Simulation summary

α-cristobalite SiO2(101) with 4.9 single silanols per nm², O atom (in Cl2HfO; bonded to Hf; accepting an H bond from O) of the adsorbed product of the step O-HfCl3* + O → O-HfOCl2* + Cl (earlier: HfCl4 binds at O-H and loses Cl as HCl), coverage 0.61 per nm² | HSE06 ΔSCF on r2SCAN+rVV10 geometries (remark: its lab check passed, but had no case like this; the product may have lower forms; less sure, as electrons probably drifted into a level that the hole pulls down; about the mean of a spin-split line) | O 1s core ionization energy (relative to the vacuum level of the surface with no adsorbate, calibrated using one experimental peak) 536.74 eV | O 1s binding energy shift relative to the substrate peak -1.21 eV